First-principles data

crystal; system; functional; remark; result
β-Ga2O3(100) slab in vacuum (6 cation layers, bulk space group C2/m); Miller indices referred to a 12.2 × 3.0 × 5.8 Å cell, 2×1 surface cell, 2 H2O adsorbed per 35 Å² cell on each surface; r2SCAN+rVV10; "not checked against measurements; sensitive to the arrangement of H; the k-mesh can miss a band edge"; "ionisation energy (face with the higher vacuum level) 6.43 eV; ionisation energy (face with the lower vacuum level) 6.03 eV; electron affinity (face with the higher vacuum level) 3.35 eV; electron affinity (face with the lower vacuum level) 2.95 eV; theoretical band gap (counting any surface states) 3.1 eV"
slab model of the monoclinic Hf0.5Zr0.5O2 (010) surface (P21/c, free-standing, 6 cation layers); clean slab, Hf planes alternating with Zr planes, in-plane lattice optimized, areas referred to the as-cut slab; HSE06 on r2SCAN+rVV10 geometries; "not checked against measurements; the k-mesh can miss a band edge"; "ionisation energy (face with the higher vacuum level) 9.08 eV; ionisation energy (face with the lower vacuum level) 9.05 eV; electron affinity (face with the higher vacuum level) 3.80 eV; electron affinity (face with the lower vacuum level) 3.77 eV; theoretical band gap (counting any surface states) 5.3 eV"
freestanding (111)-oriented nonpolar Pbcn ZrO2 thin film with a thickness of 5 cation layers; planes indexed using lattice constants 5.0, 5.6, 5.2 Å, after adsorption of 1 HF on each face of the 48 Å² cell; r2SCAN+rVV10; "the same calculation in HSE06 missed its lab check; the Pbcn crystal isn't quite a minimum; it may have no barrier to the lower form; sensitive to the arrangement of H; only metastable; the k-mesh can miss a band edge"; ionisation energy (from the bulk band edge, mean of both faces) 7.94 eV
slab model of the monoclinic HfO2 (010) surface (P21/c, free-standing, 6 cation layers); H2O coverage of 1 per 26 Å² on each side; one-shot HSE06 on r2SCAN+rVV10 orbitals and geometries; "this method missed its lab check; sensitive to the arrangement of H; the k-mesh can miss a band edge"; "ionisation energy (from the bulk band edge, face with the higher vacuum level) 7.85 eV; ionisation energy (from the bulk band edge, face with the lower vacuum level) 7.55 eV"
unsupported w-GaN(10-10) film (P6_3mc, 6 cation layers); 2×1 slab model with a 33 Å² cross section, 2 NH3 added to each of its two faces; r2SCAN+rVV10; "the same calculation in HSE06 missed its lab check; sensitive to the arrangement of H; the k-mesh can miss a band edge"; ionisation energy (from the bulk band edge, mean of both faces) 5.33 eV
free-standing (110) film of 3 cation layers cut from zinc blende (F-43m) ZnO; Miller indices referred to a 4.5 × 4.5 × 4.5 Å cell, clean surface; r2SCAN+rVV10; "the same calculation in HSE06 missed its lab check; the k-mesh can miss a band edge"; ionisation energy (from the bulk band edge, mean of both faces) 5.97 eV
free-standing (100)-oriented anatase TiO2 film (I41/amd, 4 cation layers thick); no adsorbates; one-shot HSE06 on r2SCAN+rVV10 orbitals and geometries; "this method missed its lab check; the k-mesh can miss a band edge"; ionisation energy (from the bulk band edge, mean of both faces) 7.99 eV
a free-standing (10-11) film of 3 cation layers cut from hexagonal (P-3m1) La2O3; indexed on a 3.9 × 3.9 × 6.1 Å cell, bare; r2SCAN+rVV10; "not checked against measurements; the film left that phase as it relaxed, and what it became depends on the search; the k-mesh can miss a band edge"; "ionisation energy (face with the higher vacuum level) 3.05 eV; ionisation energy (face with the lower vacuum level) 2.27 eV; electron affinity (face with the higher vacuum level) 1.75 eV; electron affinity (face with the lower vacuum level) 0.97 eV; theoretical band gap (counting any surface states) 1.3 eV"